Simulation summary

According to r²SCAN, SrPd2AlSn (space group P4/nmm) has an average volume of strontium atoms by Bader partitioning of 19.0 Å³, an average volume of palladium atoms by Bader partitioning of 27.1 Å³, an average volume of aluminum atoms by Bader partitioning of 11.5 Å³ and an average volume of tin atoms by Bader partitioning of 23.9 Å³.
At the r²SCAN level, ordered LaGa1.5Al2.5 (space group Ibam) shows a La 5d electron count per atom (filled states) of 2.2, an EF-referenced center of mass of the occupied La 5d partial DOS of -2.60 eV, a La 4f electron count per atom (filled states) of 0.2, an EF-referenced center of mass of the occupied La 4f partial DOS of -1.42 eV, a Ga 4s electron count per atom (filled states) of 1.0 and an EF-referenced center of mass of the occupied Ga 4s partial DOS of -7.11 eV.